Q: What does r2SCAN ΔSCF give for a Hf atom (bonded to 5 O at 1.97 to 2.29 Å and 1 F at 2.10 Å; bonded to the added F; 3.0 Å into the monoclinic HfO2(010) from the electrode's outer plane) at interstitial F (2.6 Å into the monoclinic HfO2(010) from the electrode's outer plane) in a stack of TiN(001)/m-HfO2(010)/TiN(001) (+3.7 O/nm²) (remark: atoms' shifts narrowly missed their lab check; one small model of the interface; includes a wider rearrangement of the stack; the oxide's binding energies are probably too high)?
A: The Hf 4f XPS binding energy difference (solid vs. Fermi level minus gas-phase HfF4 vs. vacuum level) is -8.37 eV.

Q: What does r2SCAN ΔSCF give for a Hf atom (bonded to 6 O at 1.98 to 2.38 Å; 3.5 Å from the defect's centre; 3.0 Å into the monoclinic HfO2(010) from the electrode's outer plane) at Cl on O's site (2.1 Å into the monoclinic HfO2(010) from the electrode's outer plane) in a stack of monoclinic HfO2(010) sandwiched between W(110) electrodes with 5.6 additional O atoms/nm² (remark: atoms' shifts narrowly missed their lab check; one small model of the interface; includes a wider rearrangement of the stack; atoms move off their sites; a final state screened by an electron from the metal, up to 1 eV under the poorly screened one; the oxide's binding energies are probably too high)?
A: The Hf 4f XPS binding energy difference (solid vs. Fermi level minus gas-phase HfF4 vs. vacuum level) is -8.58 eV.

Task: estimate the PBEsol ΔSCF on r2SCAN geometries result for a Hf atom (bonded to 6 O at 2.02 to 2.64 Å and 1 N at 2.23 Å; 2.5 Å into the monoclinic HfO2(001) from the electrode's outer plane) in a stack of m-HfO2(001) between two TaN(001) contacts (remark: atoms' shifts narrowly missed their lab check; one small model of the interface; the stack has a lower, rebuilt form; a final state screened by an electron from the metal, up to 1 eV under the poorly screened one; the oxide's binding energies are probably too high).
Answer: Hf 4f XPS binding energy difference (solid vs. Fermi level minus gas-phase HfF4 vs. vacuum level) -8.05 eV

Q: What does PBEsol ΔSCF on r2SCAN geometries give for a Hf atom (bonded to 7 O at 2.06 to 2.76 Å; 4.0 Å into the amorphous HfO2 from the electrode's outer plane) in a stack of Pt(111)/a-HfO2/Pt(111) (remark: atoms' shifts narrowly missed their lab check; one small model of the interface; the stack has a lower, rebuilt form; the oxide's binding energies are probably too high)?
A: The Hf 4f XPS binding energy difference (solid vs. Fermi level minus gas-phase HfF4 vs. vacuum level) is -9.23 eV.